DFT results

Q: What does PBEsol give for the (11-20) surface of SrIrCuZn [R3m, no. 160] (d_slab = 8.6 Å)?
A: The work function is 3.7 eV.